Simulation summary

formula, case, method, remark, result
wurtzite Al0.67Sc0.33N with 25% Ga on the cation sublattice, "zero external stress, random alloy modelled by one Al20Sc16Ga12N48 SQS", DFT (r2SCAN), -, a lattice parameter 3.277 angstrom; c-axis lattice constant 5.095 angstrom
polar orthorhombic (Pca21) Hf0.5Zr0.5O2 with Ba on 6.25% of the cation sites and compensating vacancies on 3.12% of the O sites, "stress-free, one quasi-random Hf15Zr15Ba2O62 cell", r2SCAN+rVV10, not checked against measurements, a lattice parameter 5.297 angstrom; b 5.035 angstrom; c-axis lattice constant 5.122 angstrom
"TiO2 (anatase, 8 f.u.) with Ti partially replaced by 2 Al and 2 Ta", "space group C222, fully optimized lattice, most stable atomic arrangement found, axes referred to ideal anatase with a ≤ b", DFT (LDA), not checked against measurements, unit cell parameter a 3.736 angstrom; lattice constant b 3.736 angstrom; c lattice parameter 9.561 angstrom; cell volume per formula unit 33.36 Å^3
Ruddlesden-Popper Ca2ZrO4, "(001) film at -2% biaxial strain, space group Pbca, the ideal Ruddlesden-Popper cell's axes a ≤ b", DFT (LDA), not checked against measurements, unit cell parameter a 3.925 angstrom; lattice constant b 3.925 angstrom; c lattice parameter 11.867 angstrom; cell volume per formula unit 91.43 Å^3; mean octahedron–anion–octahedron bond angle 144.4 degrees